Compound; Space group; Method; ΔHf [eV per atom]
Ag11V12O36; #5; DFT (r2SCAN); -1.9
AgNbO3; #161; DFT-PBEsol; -1.9
NaInTe; #63; DFT (r2SCAN); -0.7
MoO2(TeO3); #11; r2SCAN+rVV10; -1.6
Zr3SnC; Pm-3m; DFT (r2SCAN); -0.6
Ti4Ru2RhPb2; I4/mmm; DFT (r2SCAN); -0.5
Ba26MgO27; R3m; r2SCAN0; -2.7
Y10HfN12; #139; DFT (r2SCAN); -1.9
Fe2W2MoO12; #15; r2SCAN+U; -2.0
TaV3C; #62; DFT (r2SCAN); -0.4
Ti3CrC4; I4/mmm; DFT (r2SCAN); -0.7
Li3CaYSiN4; #12; DFT (r2SCAN); -1.2
HfSnS3; #62; DFT (r2SCAN); -1.3
Mg2Zr5O12; #1; DFT (r2SCAN); -3.5
Mn3Ni3Al2; #160; DFT (r2SCAN); -0.4
Si24O48(O2); #160; DFT (r2SCAN); -2.9